Calculated properties

At the r2SCAN+rVV10 level, the (10-12) surface of K3BrCl2 (space group P-3m1) shows a valence band maximum below the vacuum level of 6.11 eV.